Computed values

Compound  Space group  System  Functional  Remark  Specific surface energy [J/m²]  lab value
(101)-oriented YAg4Zn2 surface  #139  -  r²SCAN  -  1.16  -
(10-1)-oriented SbTe5 surface  #10  -  r²SCAN+rVV10  perhaps lowered by a distortion  0.43  -
CaNi2Ge2  I4/mmm  (105) surface, no spin  r²SCAN+rVV10  -  1.37  -
(001)-oriented Ca3Al2P4 surface  #15  -  r²SCAN  -  0.80  -
(110)-oriented ZrTe4 surface  #124  -  r²SCAN  -  0.12  -
(112)-oriented Li2GeTe3 surface  #36  -  r²SCAN+rVV10  -  0.37  -
Nb2Co3Ga  P63/mmc  (20-21) surface  r²SCAN  -  2.52  -
(411)-oriented MnPt8 surface  #139  -  r²SCAN  -  1.90  -
TlYSe2  R-3m  (0001) surface  r²SCAN+rVV10  may be polar  0.85  -
(0001)-oriented Ba2AsCl surface  #166  -  r²SCAN  -  0.32  -
(101)-oriented CaBe2Ge2-type SrPd2Sb2 surface  -  -  r²SCAN  -  0.74  -
Ti4NbGe3  P-31m  (10-10) surface  r²SCAN  -  2.14  -
(107)-oriented SrY2O2 surface  #139  -  r²SCAN+rVV10  -  0.82  -
(110)-oriented Pd4Au5 surface  #139  -  r²SCAN  -  1.34  -
(311)-oriented zinc-blende GaP surface  #216  -  r²SCAN+rVV10  may be polar  1.29  GaP (zinc-blende, F-43m): surface energy 1.9 J/m² ((110) face)
(001)-oriented Zr6MnZn5 surface  #123  -  r²SCAN  -  1.67  -
(0001)-oriented Rb12Au6O surface  #148  -  r²SCAN+rVV10  -  0.18  -
(110)-oriented CrAl3 surface  #221  -  r²SCAN  -  1.43  -
(20-1)-oriented CuHgInTe3 surface  #8  -  r²SCAN+rVV10  -  0.42  -
(0001)-oriented YHfCoAs2 surface  #186  non-spin-polarized  r²SCAN  may be polar  1.69  -
(101)-oriented Ga2GeTe surface  #122  -  r²SCAN  may be polar  0.71  -
(113)-oriented SrIr2GaSi surface  #129  -  r²SCAN  -  1.41  -
(410)-oriented CaFe2O4 surface  #62  -  r²SCAN  -  1.13  -
(100)-oriented Fe3Ni surface  #65  -  r²SCAN  -  2.44  -